DFT results

Formula  Space group  Functional  Re(ε) at 633 nm  Imaginary part of the dielectric constant at a wavelength of 633 nm
magnesium tantalum boride MgTaB4  Immm, no. 71  DFT (r2SCAN)  0.13  17
Sr2CuIO6  I4/m  DFT (r2SCAN)  2.1  5.1
scandium zirconium nitride ScZr4N5  I4/m, no. 87  DFT (r2SCAN)  -11  1.5
intermetallic ScMg4Cu5  P4/mmm, no. 123  DFT (r2SCAN)  -14  13
AsErSe  Pnma, no. 62  DFT (r2SCAN)  1.5  16
Ti4Mn5Al  P4/mmm  DFT (r2SCAN)  2.3  15
rubidium barium bismuth oxide Rb2BaBi2O7  I4/mmm, no. 139  DFT (r2SCAN)  4.6  1.1
intermetallic La4IrGa12  Im-3m, no. 229  DFT (r2SCAN)  -4.8  29
intermetallic FeCo2Zn  P4/mmm, no. 123  DFT (r2SCAN)  11  33
ordered W0.5Mo0.5Cr2  F-43m, no. 216  DFT (r2SCAN)  9.3  42
Ni3IrB2  C2/m  DFT (r2SCAN)  -3.2  18
calcium copper silicide CaCuSi3  I4mm, no. 107  DFT (r2SCAN)  4.5  24
YAuSi  Pmmm  DFT (r2SCAN)  1.4  14
AsAuTe2  P4/mmm, no. 123  r2SCAN+rVV10  -21  19
strontium magnesium oxide Sr3MgO  Pm-3m, no. 221  r2SCAN+rVV10  0.58  8.0
SrCu2Ge  P63/mmc  DFT (r2SCAN)  -4.7  14